{"compound": "Ir(111), with a quarter layer of O in fcc hollows (2×2)", "system": "O atom (in C3CoNO4; bonded to C; O-C 1.17 Å) of reacted Co(CO)3(NO) (split into C2CoNO3 (on Ir) and CO (on Ir and O)), coverage 0.98 per nm²", "method": "RPBE ΔSCF on r2SCAN+rVV10 geometries", "remark": "not checked against measurements; other products may be lower", "O 1s binding energy shift relative to O bonded to C in gas-phase Co(CO)3(NO) (work function of the adsorbate-free surface added) [eV]": -3.38}
{"compound": "a-GaZnO (Ga:Zn = 5:1)", "system": "O atom (neighbours Ga at 1.83 Å (which has 5 O), Ga at 1.84 Å (4 O), Zn at 2.11 Å (5 O)), defect-free, melt-quenched sample 3", "method": "r2SCAN ΔSCF", "remark": "not checked against measurements; a learned potential made the glass", "O 1s core-level shift (CLS) from the mean O binding energy in the pristine film [eV]": -0.08}
{"compound": "HfO2/SiO2 on a (001)-oriented silicon substrate", "system": "O atom (bonded to 4 Hf at 2.06 to 2.56 Å; 1.1 Å from the defect's centre; 1.9 Å into the amorphous HfO2 from the SiO2/HfO2 interface nearest the channel's upper face) at an O vacancy (charge +2; 1.6 Å into the amorphous HfO2 from the SiO2/HfO2 interface nearest the channel's upper face) in a stack", "method": "HSE06 ΔSCF", "remark": "atoms' shifts narrowly missed their lab check; one small model of the interface; includes a wider rearrangement of the stack; atoms move off their sites; the defect has rebonded away from its first site; a final state kept from drawing electrons into an empty level", "O 1s core-level shift (CLS) referenced to the same atom in the defect-free cell [eV]": 0.77}
{"compound": "amorphous HfO2 film on a monolayer of WS2", "system": "O atom (bonded to 4 Hf at 2.09 to 2.69 Å; 2.7 Å from the defect's centre; 3.4 Å into the amorphous HfO2 from the interface) at an O dangling bond (backed by one Hf) (charge -1; 2.0 Å into the amorphous HfO2 from the interface) in a stack", "method": "PBEsol ΔSCF on HSE06+D3(BJ) geometries", "remark": "atoms' shifts narrowly missed their lab check; one small model of the interface", "O 1s BE shift (reference: mean peak position inside the amorphous HfO2, defect absent) [eV]": -0.53, "initial-state contribution to the O 1s core-level shift relative to the mean line position inside defect-free amorphous HfO2 [eV]": -0.44, "O 1s binding energy shift arising from final-state effects, relative to the average line inside the amorphous HfO2 in the absence of the defect [eV]": -0.09}
{"compound": "Hf0.5Zr0.5O2/SiO2 on Si(001)", "system": "O atom (bonded to 2 Si at 1.59 to 1.72 Å with an angle of 149°; 2.3 Å from the defect's centre; 1.4 Å into the amorphous SiO2 from the Si/SiO2 interface at the channel's lower face) at interstitial H (charge -1; 2.5 Å into the amorphous SiO2 from the SiO2/Hf0.5Zr0.5O2 interface nearest the channel's lower face) in a stack", "method": "r2SCAN ΔSCF on HSE06 geometries", "remark": "atoms' shifts narrowly missed their lab check; one small model of the interface; atoms move off their sites", "O 1s core-level shift (CLS) referenced to the same atom in the defect-free cell [eV]": -1.83}
{"compound": "fluorinated m-HfO2(001) with 7.6 bridging F/nm²", "system": "O atom (bonded to Ru; one of 3 alike) of intact adsorbed RuO4, coverage = 0.95/nm2", "method": "HSE06 ΔSCF on r2SCAN+rVV10 geometries", "remark": "not checked against measurements; one of several forms of this termination; the surface is metastable, as it has a lower form; less sure, as electrons probably drifted into a level that the hole pulls down", "O 1s XPS chemical shift referenced to the O atom bonded to Ru in the free RuO4 molecule [eV]": -0.92}
{"compound": "In-Ga-Zn oxide (amorphous, 1:4:1 metal atomic ratio)", "system": "O atom (neighbours Ga at 1.82 Å (which has 4 O), In at 2.11 Å (5 O), In at 2.35 Å (5 O); 2.78 Å from the defect) at interstitial H (charge -1; as H on metal; nearest metals Ga at 1.6 Å, Ga at 2.1 Å, In at 3.1 Å, Ga at 3.3 Å and Ga at 3.4 Å)", "method": "HSE06 ΔSCF on r2SCAN geometries", "remark": "not checked against measurements; a learned potential made the glass; usually not the lowest form at this charge; includes a lasting rearrangement of the glass; without the cell's charged background, about 0.2 eV higher per unit of positive charge", "O 1s core-level shift (CLS) from the mean O binding energy in the pristine film [eV]": -0.53}
{"compound": "bare InAs(110)", "system": "O atom (in ClMoO2; bonded to Mo, and to In of the surface; one of 2 alike) of the adsorbed product of the step MoO2Cl2 → MoO2Cl* + Cl*, coverage 0.64 per nm²", "method": "r2SCAN ΔSCF on r2SCAN+rVV10 geometries", "remark": "not checked against measurements; the product may have lower forms; less sure, as electrons probably drifted into a level that the hole pulls down", "O 1s XPS chemical shift referenced to the O atom bonded to Mo in the free MoO2Cl2 molecule [eV]": -2.65, "core-hole screening part of the O 1s CLS relative to O bonded to Mo in an isolated MoO2Cl2 molecule [eV]": -2.57}
{"compound": "a-SiO2-coated a-InGaZnO4", "system": "O atom (bonded to 1 H at 0.97 Å, 1 Si at 1.67 Å and 1 Zn at 2.05 Å; bonded to the added H; at the interface) at interstitial H (charge +1; 0.6 Å into the amorphous SiO2 from the interface) in a stack", "method": "HSE06 ΔSCF", "remark": "atoms' shifts narrowly missed their lab check; one small model of the interface", "O 1s BE shift (reference: mean peak position inside the amorphous InGaZnO4, defect absent) [eV]": 3.69}
{"compound": "HfO2/SiO2 on Si0.5Ge0.5(001) strained to Si", "system": "O atom (bonded to 3 Hf at 1.95 to 2.23 Å; 0.1 Å into the amorphous SiO2 from the SiO2/HfO2 interface nearest the channel's lower face) in a stack", "method": "PBEsol ΔSCF on HSE06 geometries", "remark": "atoms' shifts narrowly missed their lab check; one small model of the interface; the alloy is an ordered stand-in; a final state kept from drawing electrons into an empty level", "O 1s BE shift (vs. mean line inside the a-SiO2 on top of the channel) [eV]": -1.07, "O 1s core-level shift in the initial-state approximation, relative to the average for atoms inside the amorphous SiO2 covering the top face of the channel [eV]": 0.01, "screening contribution to the O 1s binding-energy shift, referenced to the average inside the amorphous SiO2 on top of the channel [eV]": -1.08}
{"compound": "amorphous HfO2 on amorphous Al2O3", "system": "O atom (bonded to 3 Al at 1.74 to 2.01 Å; 4.7 Å from the defect's centre; 2.5 Å into the amorphous Al2O3 from the interface) at an O vacancy (charge 0; 0.1 Å into the amorphous Al2O3 from the interface) in a stack", "method": "r2SCAN ΔSCF on HSE06 geometries", "remark": "atoms' shifts narrowly missed their lab check; one small model of the interface; a lower structure may be missing", "O 1s BE shift (reference: mean peak position inside the amorphous Al2O3, defect absent) [eV]": -0.51}
{"compound": "hydroxylated hexagonal La2O3(0001) (10.0 OH/nm²)", "system": "surface O atom (bonded to 4 La; 3.4 Å below the adsorbate-free surface's top heavy atom) beside reacted SiCl4 (split into Cl3Si (on O) and Cl (on La)), coverage = 0.83/nm2", "method": "HSE06 ΔSCF on r2SCAN+rVV10 geometries", "remark": "its lab check passed, but had no case like this; one of several forms of this termination; the surface is metastable, as it has a lower form; the substrate's O line converged slowly; other products may be lower; a little less sure, as it converged slowly", "binding energy offset of the oxygen 1s photoemission peak from the substrate's own peak [eV]": -0.51}
{"compound": "cubic yttria", "system": "nearest-neighbor Al_{Y}–V_{O} pair, charge +2, on the Y site with 6 O at 2.25 to 2.33 Å, atom: O with 1 Al at 1.85 Å and 3 Y at 2.30 to 2.62 Å, 1.9 Å from the defect", "method": "HSE06 ΔSCF on r2SCAN geometries", "remark": "such values missed their lab check", "O 1s binding energy shift with respect to the pristine bulk [eV]": 1.15}
{"compound": "In-Ga-Zn oxide (amorphous, 1:1:2 metal atomic ratio)", "system": "O atom (neighbours Zn at 1.88 Å (which has 3 O), Zn at 1.99 Å (4 O), In at 2.25 Å (6 O), In at 2.53 Å (5 O); 2.4 Å from the defect) at an O vacancy (charge +2; the missing O was bonded to 1 Ga and 3 Zn; nearest metals Zn at 2.1 Å, Zn at 2.3 Å, Ga at 2.9 Å, Zn at 2.9 Å and Zn at 3.4 Å)", "method": "r2SCAN ΔSCF", "remark": "not checked against measurements; a learned potential made the glass; without the cell's charged background, about 0.2 eV higher per unit of positive charge", "O 1s core-level shift (CLS) from the mean O binding energy in the pristine film [eV]": 0.53}
{"compound": "m-HfO2(001)/a-SiO2 heterostructure", "system": "O atom (bonded to 3 Hf at 2.05 to 2.12 Å; 0.3 Å from the defect's centre; 3.1 Å into the monoclinic HfO2 from the interface) at an O vacancy (charge +2; 3.4 Å into the monoclinic HfO2 from the interface) in a stack", "method": "HSE06 ΔSCF", "remark": "atoms' shifts narrowly missed their lab check; one small model of the interface; atoms move off their sites; the defect has rebonded away from its first site", "O 1s XPS chemical shift from the mean line inside the monoclinic HfO2 layer of the defect-free stack [eV]": 0.64}
{"compound": "a-GaZnO (Ga:Zn = 1:2)", "system": "O atom (of a hydroxyl; neighbours Zn at 2.06 Å (which has 4 O), Zn at 2.08 Å (4 O), Zn at 2.08 Å (4 O); H at 0.968 Å; 0.97 Å from the defect) at interstitial H (charge -1; as a hydroxyl; nearest metals Zn at 2.4 Å, Zn at 2.6 Å, Zn at 2.6 Å, Zn at 2.6 Å and Zn at 2.7 Å)", "method": "HSE06 ΔSCF on r2SCAN geometries", "remark": "a learned potential made the glass; metals trap two of the electrons, and in HSE06 such forms are almost never as stable as charge +1; includes a lasting rearrangement of the glass; without the cell's charged background, about 0.2 eV higher per unit of positive charge", "O 1s core-level shift (CLS) from the mean O binding energy in the pristine film [eV]": 1.00}